{"formula": "CoNiGeSi", "sg": "Pmn2₁", "case": "using the NiPtGeSi cell parameters", "xc": "revPBE", "DOS near E_F (about ±0.2 eV) [states/eV per atom]": 0.512}